Computed values

PET-OMat-S (machine-learned potential) run on AuAg (P-3m1) finished: formation energy per atom = -0.03 eV atom⁻¹ [expt.: Ag0.5Au0.5 (alloy, Fm-3m): formation enthalpy -0.0412 eV/atom (solid solution)]
Stillinger-Weber (force field) run on CdZn3S4 (R3m), at 1.5 GPa finished: volume per atom = 20.6 Å³/atom
HSE06 hybrid DFT run on SnPb4Se4Te (R3m) (remark: doubtful: it includes the strain energy of another functional's geometry) finished: formation energy per atom = -0.53 eV atom⁻¹
HISS+SOC run on SrMgAgSi2 (I-4m2) finished: volume per atom = 21.1 Å³/atom